r²SCAN run on LaRhSi in P213 finished: nearest neighbours (Rh–Si) = 2.32 Å, nearest neighbours (La–Rh) = 3.14 Å
r²SCAN run on YRh3B2 in P6/mmm finished: nearest neighbours (Rh–B) = 2.20 Å, nearest neighbours (Y–B) = 3.11 Å
r2SCAN+U run on YTi2O5 in Pmmn finished: nearest neighbours (Ti–O) = 1.78 Å, nearest neighbours (Y–O) = 2.32 Å
r²SCAN run on Y2Mo4O15 in P21/c finished: nearest neighbours (Mo–O) = 1.74 Å, nearest neighbours (Y–O) = 2.26 Å
r2SCAN+rVV10 run on UHf2S6 in C2/m finished: nearest neighbours (Hf–S) = 2.53 Å, nearest neighbours (U–S) = 2.67 Å
r²SCAN run on Ta4SiC2 in Cmcm finished: nearest neighbours (Ta–C) = 2.14 Å, nearest neighbours (Ta–Si) = 2.51 Å
r²SCAN run on orthorhombic CaTiO3 in Pnma finished: nearest neighbours (Ti–O) = 1.95 Å, nearest neighbours (Ca–O) = 2.34 Å
r²SCAN run on Sc6As2S in C2/m finished: nearest neighbours (Sc–S) = 2.50 Å, nearest neighbours (Sc–As) = 2.79 Å
r2SCAN+U run on FeNb2O6 in Pbcn finished: nearest neighbours (Nb–O) = 1.80 Å, nearest neighbours (Fe–O) = 2.11 Å
r²SCAN run on BiNiTeO6 in P-31c finished: nearest neighbours (Te–O) = 1.93 Å, nearest neighbours (Ni–O) = 1.95 Å, nearest neighbours (Bi–O) = 2.37 Å
r2SCAN+U run on MoSi2O6 in C2/c finished: nearest neighbours (Si–O) = 1.60 Å, nearest neighbours (Mo–O) = 1.95 Å
r2SCAN+rVV10 run on Hf2NbTe2 in I4/mmm finished: nearest neighbours (Hf–Te) = 2.93 Å, nearest neighbours (Nb–Te) = 2.98 Å